Calculated properties

rhombohedral Bi2Te3 [R-3m], two-dimensional crystal, thickness of 3 layers by HSE06@PBE → calculated minimum direct band gap 0.721 eV; vs observed: bulk Bi2Te3 (R-3m): smallest direct gap = 0.18 eV
ThCr2Si2-type BaRu2As2 [I4/mmm], P_As, 1 out of 10 by DFT-PBE → a-axis lattice constant 4.182 Å, cell parameter along the c axis 12.31 Å, ⟨d⟩ from the doped site to its 4 NNs 2.314 Å, relative change in volume per atom -0.755 %
orthorhombic HfTiN2 [Pmmn] by r2SCAN+D3(BJ)-ATM (remark: without LO-TO splitting) → maximum zone-center phonon frequency (no LO-TO splitting) 688 cm-1
Mo, (001)-oriented surface, t_film = 7.8 Å by PW91 → calculated VBM–CBM gap 0.00 eV; vs observed: bulk Mo (Im-3m): band gap = 0 eV (a metal, no gap)
tetragonal ThRu2Ge2 [I4/mmm], (100)-oriented surface, t_film = 6.4 Å by PET-OMat-S (machine-learned potential) → γ_surf 1.79 J m⁻²
hexagonal CoAgCu2 [P-6m2], (11-20)-oriented surface, t_film = 3.9 Å by DFT-r2SCAN (remark: doubtful: it includes the strain energy of another functional's geometry) → γ_surf 1.47 J m⁻²
trigonal Al3NPAs [P3m1], (11-20)-oriented surface, t_film = 5.5 Å by DFT (LDA) → EA 4.77 eV
tetragonal Co2ZrSi2 [I4/mmm], (100)-oriented surface, t_film = 3.7 Å by DFT-PBEsol → γ_surf 2.66 J m⁻²
wurtzite InSb, (11-20)-oriented surface, t_film = 9.2 Å by WC → valence band maximum below the vacuum level 4.70 eV; vs observed: InSb (F-43m): ionisation energy = 4.8 eV (photoemission threshold)
In2GaAs3 [Imm2], (100) surface, 6.4 Å film by DFT-PBEsol (remark: doubtful: it includes the strain energy of another functional's geometry) → γ_surf 0.65 J m⁻²
orthorhombic HfTiSi4 [F222], (110)-oriented surface, t_film = 8.5 Å by DFT-PBEsol → γ_surf 2.39 J m⁻²
WS2 [P63/mmc], sheet, 2 layers by DFT-PBEsol → mh* (harmonic average over directions) 0.884 m_e
NaCl-type MgSe, (110)-oriented surface, t_film = 9.7 Å by PET-MAD-S 1.6 (machine-learned potential) → γ_surf 0.90 J m⁻²
rhombohedral CdSiCTe [R3m], (11-20)-oriented surface, t_film = 5.8 Å by DFT-PBEsol → γ_surf 0.55 J m⁻²
trigonal In2Ga3AlN6 [P3m1] by DFT-PBEsol → a-axis lattice constant 3.275 Å, cell parameter along the c axis 16.21 Å
α-LiAlO2, (11-20)-oriented surface, t_film = 7.0 Å by DFT-PBE → calculated minimum direct band gap 3.283 eV
tetragonal Si3Ge [P-4m2] by WC → volume 20.7 Å^3/atom
orthorhombic MgSiN2 [Pna21], (010) surface, 9.7 Å film by PBE+D3(BJ) → valence band maximum below the vacuum level 5.62 eV
alpha′-Ag3In [Pm-3m], Cd substituting for In, 1 in 8 by DFT (LDA) → DOS near EF (about ±0.4 eV) 0.298 states/eV per atom
orthorhombic Cs2NF [Imm2], (100)-oriented surface, t_film = 3.7 Å by DFT-PBEsol → mean NN distance 2.642 Å, film thickness (nucleus to nucleus) 1.438 Å, minimum atomic pair distance r_min 2.618 Å
orthorhombic NiSn [Pnma], (100)-oriented surface, t_film = 8.8 Å by DFT-PBEsol → mean NN distance 2.499 Å, film thickness (nucleus to nucleus) 8.350 Å, minimum atomic pair distance r_min 2.435 Å
monoclinic Al3NP2 [Pm] by DFT (LDA) → calculated VBM–CBM gap 0.47 eV
wurtzite LiBr, (10-10)-oriented surface, t_film = 14.3 Å by DFT-PBE → EA 2.12 eV
TaNbVN3 [P3m1], neutral Nb-on-V antisite, 24-atom cell, from the pure elements by DFT-PBE (remark: doubtful: it includes the strain energy of another functional's geometry) → E_form 0.37 eV